Calculated properties

According to PBEsol, the band of the antisymmetric deformation of SiH3 bonded to Si (2 modes per cell) at the reacting site after the step Si2H6(g) → Si2H5* + H* (at neighbouring atoms of two dimers in one row (bare Si and bare Ge)) on silicon (001) (clean, 2x1 reconstruction) (2.4 nm² cell) (remark: the product may have lower forms) has a harmonic wavenumber (intensity-weighted mean) of 857 cm-1. At the r2SCAN+rVV10 level, the band of the Si-H stretch of SiH2 bonded to I and O (2 modes per cell) at the reacting site after the step O-H* + SiH2I2 → O-SiH2I* + HI on a-SiO$_2$ (4.1 OH/nm²) (1.5 nm² cell) (remark: such values missed their lab check in r2SCAN+rVV10; one small patch, and a learned potential made the glass; the product may have lower forms) shows a harmonic wavenumber (intensity-weighted mean) of 2265 cm-1, an anharmonic wavenumber (Morse estimate) of 2189 cm-1 and a harmonic wavenumber with D in place of H of 1629 cm-1.